DFT results

According to rev-vdW-DF2//r2SCAN+rVV10, the reaction OH* + NH3 → NH2* + H2O (surface group's replacement) on hydroxylated anatase TiO₂(001) surface with a terminal OH density of 4.7 nm⁻² (1.28 nm² supercell) (remark: not checked against measurements) has an E_ads before reaction (negative = bound) of -0.74 eV, an energy of reaction between isolated reactants and isolated products of 0.77 eV, a reaction energy ΔE, separated reactants → adsorbed products (before desorption) of 0.34 eV and an energy of desorption of the gaseous product of 0.43 eV.
At the r2SCAN on HSE06 geometries level, Mo incorporated on the Zr sublattice (MoZr) in m-O₂Zr (charge +1, spin 1/2, about C1 symmetry, nucleus: Mo with 7 O at 1.88 to 2.31 Å, part of the defect and with the most spin) (remark: not checked against measurements) shows a quadrupole coupling constant e²qQ/h of ⁹⁵Mo of 9.89 MHz.
According to HISS, an O vacancy near the interface of amorphous La2O3 on amorphous SiO2 (0.1 Å into the amorphous SiO2 from interface 2, at a site bonded to 2 La + 1 Si) (remark: one site in one model; a nearby site is lower; a lower state of another sort isn't counted; includes a wider rearrangement of the stack; not converged with the cell's size; the same calculation in HSE06 missed its lab check) has a trap energy ET − EV for the +2/0 transition, with respect to the a-La₂O₃ valence band of 3.70 eV.
At the r2SCAN on r2SCAN+rVV10 geometries level, a Si atom (in C3H9Si; bonded to 3 C, and to Si of the surface) of reacted SiMe3Cl (split into C3H9Si (on Si) and Cl (on Si)) on bare Si(111), with adatoms and rest atoms (2×2) (coverage 0.65 per nm²) (remark: the real surface's full reconstruction is left out; other products may be lower) shows a ground-state QTAIM charge of Si of 2.33 e, a Bader charge on Si in the core-hole state, including the charge of the hole of 1.03 e and a change in adsorbate Bader electron population from the ground state to the core-hole state (overestimates electron transfer) of 0.96.